Crystal	Case	Method	Remark	Largest O–Hf–O bond angle [deg]
gaseous HfCl(OMe)3⁻	doublet, anion of: chlorotrimethoxohafnium	ωB97X-D3(BJ)	the ion is at best metastable	158